Computed values

the reaction IrH(PF3)4(g) + 5 AlH3(N(CH3)3)(g) → IrAl(s) + 4 AlF3(g) + 5 N(CH3)3(g) + 2 H2(g) + 4 PH3(g)
functional: RPBE//rev-vdW-DF2
remark: this method missed its lab check, putting depositions too far uphill
electronic reaction energy: -11.13 eV
reaction free energy with each gas at 1 bar (200 °C): -17.83 eV
reaction free energy with each gas at 1 bar (300 °C): -19.15 eV
reaction free energy with each gas at 1 bar (400 °C): -20.45 eV

silanol-terminated SiO2(101) in the α-cristobalite structure, αOH = 4.9 OH/nm² (single silanols only), reaction O-H* + Si(nPr)Cl3 → O-SiCl3* + C3H8 (first ligand exchange), 1.63 nm² slab cell
functional: HSE06-D3(BJ)//r2SCAN+rVV10
remark: not checked against measurements
adsorption energy before reaction (negative if bound): -0.67 eV
reaction energy (from the separated reactants to the separated products): -1.31 eV
reaction energy (from the separated reactants to the separated products, at the best site found): -1.38 eV
reaction energy (from the separated reactants to the adsorbed products, before desorption): -1.64 eV
desorption energy of the gaseous product: 0.33 eV

gas-phase ligand exchange Ru(C2H5)Cp(CO)2 + Al(CH3)2Cl → RuCpCl(CO)2 + Al(C2H5)(CH3)2
functional: ωB97M-V//ωB97X-D3(BJ)
remark: not checked against measurements
activation enthalpy at 298 K (from separated reactants, singlet path): 107.7 kJ/mol

antipolar Hf0.5Zr0.5O2 (orthorhombic, Pbca, No. 61) with site occupancies of 6.25% V (cation) and 3.12% N (anion), 0 GPa, Hf15Zr15V2O62N2 quasirandom supercell, single configuration
functional: GGA-PBEsol
remark: not checked against measurements
energy relative to the polar Pca21 phase: -6.2 meV per formula unit

a single Al adatom at an A step (with a square microfacet) of Pt(111)
functional: r2SCAN+rVV10
remark: this method missed its lab check on metal adatoms; the slab's magnetism may be an artefact
adsorption energy at the step's foot, from the free atom (negative if bound): -6.372 eV

enargite-type Cu3SbS4, r²SCAN geometry, cell setting with c < b < a
functional: r2SCAN + Boltzmann transport with a constant mean free path
remark: this method missed its lab check; its Fermi surface is small, so slight doping could change this greatly; it has a gap, or nearly one, in some functional, so may be no metal
apparent carrier density from the size of the mean Hall coefficient at 295 K: 0.00615 ×10²² cm⁻³
Hall mobility at 295 K per nm of mean free path: 6.92 cm²/(V s)

solid Pd(C8H11O2)2 (C8H11O2 has SMILES CC(=O)C1=C([O-])CCCC1), molecular crystal, space group Pbca, 4 formula units per primitive cell
functional: r2SCAN+rVV10//rev-vdW-DF2
remark: the same calculation in rev-vdW-DF2 missed its lab check on differences between like compounds
static sublimation energy (no vibrations): 174.7 kJ/mol
sublimation enthalpy at 298 K (estimated as the static energy minus 2RT): 169.8 kJ/mol

monoclinic zirconia, C_i, charge -1, spin 1/2, about C1 symmetry, nucleus: C with 1 O at 1.40 Å and 3 Zr at 2.19 to 2.47 Å, part of the defect and with the most spin
functional: r2SCAN on HSE06 geometries
remark: this charge is never the stable one
net spin on the atom (in its Voronoi cell): 0.559 electrons